Formula, Symmetry, Functional, Result
orthorhombic MnFeCo2Ni4, "Pmm2, orthorhombic", vdW-DF-cx, density of states within about 0.2 eV of the Fermi energy 1.022 states/eV per atom; electron spin polarization in an energy window around E_F -5.95 %; max. atomic spin moment m_s 2.968 Bohr magnetons
tetragonal Sc2TiAlO6, "P4/mmm, tetragonal", rSCAN, density of states within about 0.2 eV of the Fermi energy 0.329 states/eV per atom